Ti3Co8ZnSi4(221) (space group Pm-3m, #221) by r²SCAN => surface energy γ 2.6 J/m²